Formula & System & Functional & Remark & Result \\
\hline
amorphous SiO$_2$ with 4.1 OH groups/nm² & C atom (in C12H34N4Zr; bonded to 3 H and C; 5.1 Å above the adsorbate-free surface's top heavy atom) of reacted Zr(NEtMe)4 (turned into C12H34N4Zr (with H2 from the slab, on O)), surface coverage 0.69 nm⁻² & PBEsol ΔSCF on r²SCAN+rVV10 geometries & its lab check passed, but had no case like this; one small patch, and a learned potential made the glass; the surface is metastable, as it has a lower form; other products may be lower & carbon 1s ionisation energy referred to the adsorbate-free surface's vacuum level after calibration against a single measured line 291.33 eV \\
pristine ruthenium (0001) substrate & C atom (in C9H9O3Ru; bonded to 3 C and Ru, and to Ru of the surface) of the adsorbed product of the step Ru(dmbd)(CO)3 → C9H9O3Ru* + H* (Ru(dmbd)(CO)3 dissociates at a C-H bond of one of the diene's methyls; dmbd = 2,3-dimethylbutadiene), surface coverage 0.99 nm⁻² & PBEsol ΔSCF on r²SCAN+rVV10 geometries & its lab check passed, but had no case like this; the product may have lower forms & C 1s XPS peak position on a Fermi-referenced binding-energy scale calibrated with one measured line 285.13 eV \\
surface-hydroxylated m-HfO$_2$($\bar{1}$11) (2.3 OH_t and 2.3 OH_br per nm²) & C atom (in C3H8HfN; bonded to 2 H, N and C) of the adsorbed product of the step O-H* + (O)2Hf(NEtMe)2* → (O)3Hf(NEtMe)* + HNEtMe (earlier: Hf(NEtMe)4 binds at O-H and loses NEtMe as HNEtMe, then the grafted group loses NEtMe as HNEtMe to another O-H), surface coverage 0.76 nm⁻² & PBEsol ΔSCF on r²SCAN+rVV10 geometries & its lab check passed, but had no case like this; the product may have lower forms & carbon 1s ionisation energy referred to the adsorbate-free surface's vacuum level after calibration against a single measured line 290.80 eV \\